compound, symmetry, system, functional, remark, atomic p spin population ρp (PAW sphere) [electrons]
monoclinic zirconia, P21/c, "Al-La pair (Al_Zr–La_Zr), charge -1, spin 1/2, about C1 symmetry, nucleus: O with 1 Al at 1.88 Å, 1 O at 2.12 Å, 1 Zr at 2.15 Å and 1 La at 2.50 Å, with the most spin", HSE06 hybrid DFT, this charge is never the stable one, 0.427
hafnium oxide, Pca21, "F-N pair (F_O–N_O), charge +1, spin 1/2, on the O site with 3 Hf at a mean 2.10 Å and the O site with 3 Hf at a mean 2.10 Å, about C1 symmetry, nucleus: O with 3 Hf at 2.03 to 2.17 Å, 2.63 Å from the atom with the most spin", HSE06 hybrid DFT, the electron may be partly the host's own, 0.039
beta-Ga2O3, C2/m, "Te on O's site, charge +1, spin 1/2, on the O site with 3 Ga at a mean 1.91 Å, about Cs symmetry, nucleus: O with 3 Ga at 1.87 to 1.97 Å, 2.74 Å from the atom with the most spin, mean of 2 alike", HSE06 hybrid DFT, this charge is never the stable one, 0.078
wurtzite AlN, P63mc, "Ga on Al's site next to a vacancy of Al, charge 0, spin 3/2, about Cs symmetry, nucleus: N with 3 Al at 1.86 Å, 3.37 Å from the atom with the most spin", HSE06 hybrid DFT, -, 0.377
α-Al2O3, R-3c, "C on O's site next to Zn on Al's site, charge +2, spin 1/2, about C1 symmetry, nucleus: O with 3 Al at 1.79 to 1.91 Å, 2.59 Å from the atom with the most spin", HSE06 hybrid DFT, -, 0.034
c-indium oxide, -, "N-Sn pair (N_O–Sn_In), charge +1, spin 1/2, on the In site with 6 O at a mean 2.18 Å, about C1 symmetry, nucleus: N with 1 Sn at 2.12 Å and 3 In at 2.17 to 2.51 Å, part of the defect and with the most spin", HSE06 hybrid DFT, -, 0.527
gallium nitride, -, "Ge-N pair (Ge_Ga–N_i), charge +1, spin 1/2, about C1 symmetry, nucleus: N with 1 N at 1.33 Å, 1 Ge at 1.80 Å and 1 Ga at 1.91 Å, part of the defect, 1.33 Å from the atom with the most spin", HSE06 hybrid DFT, -, 0.186
h-boron nitride, P63/mmc, "Al-Si pair (Al_B–Si_B), at the measured lattice, charge 0, spin 1/2, about C1 symmetry, nucleus: N with 1 B at 1.41 Å, 1 Si at 1.68 Å and 1 Al at 1.75 Å, 1.68 Å from the atom with the most spin", HSE06 hybrid DFT, -, 0.061